Computed values

formula & space group & system & theory & calculated E_g [eV] \\
\hline
LiCu2SbS4 & Pc, no. 7 & - & HSE06 & 1.1 \\
CaMgYZn & - & thin (110)-oriented layer, thickness ≈ 10 Å, Sc substituted for the outermost Ca & r2SCAN & 0.0 \\
(11-20) Ti4AuZnC2 surface & P-6m2, no. 187 & film thickness 7.6 Å & HSE06 & 0.0 \\
NbCo6Al5 & Cmmm & (010) surface, 12.2 Å film & HSE06 & 0.0 \\
Pb2HgS2I2 & C2/m & (010) surface, 6.6 Å film & HISS & 2.9 \\
In6N3PAs2 & P31m, no. 157 & - & HSE06 & 0.0 \\
CaPdMnGe2 & I-4m2 & (100) surface, 8.3 Å film & PBEsol+DMFT & 0.0 \\
CdGaSbSe & R3m, no. 160 & - & HISS+SOC & 1.0 \\
Cs3K2AuAs2 & - & thin (11-20)-oriented layer, ~9 Å thick, indexed on the ordered crystal's axes, outermost Au replaced by In & LDA & 0.0 \\
CsRbTe & P4/nmm, no. 129 & - & PBEsol & 1.9 \\
(110) TiTaNbRu3 surface & P4mm, no. 99 & film thickness 6.5 Å & HSE03 & 0.0 \\
MnGaGe & I4/mmm & - & HSE06 & 0.0 \\
(110) YAg2Al surface & Fm-3m, no. 225 & film thickness 11.9 Å & r2SCAN+rVV10 & 0.0 \\
(110) Ti4Al5 surface & I4/mmm, no. 139 & film thickness 6.1 Å & r2SCAN & 0.0 \\
CdClI & P2_1/m, no. 11 & 2D form, 2-layer & LDA & 2.4 \\
Al2B4N5P & R3, no. 146 & - & HSE06+D3 & 2.8 \\